DFT results

K2SiP2 (space group Ibam), electrons by r2SCAN with spin–orbit coupling => Seebeck coefficient at 900 K (doping 1e+18 per cm³) -689 μV/K, Seebeck coefficient at 900 K (doping 1e+19 per cm³) -491 μV/K, Seebeck coefficient at 900 K (doping 1e+20 per cm³) -297 μV/K, Seebeck coefficient at 900 K (doping 1e+21 per cm³) -135 μV/K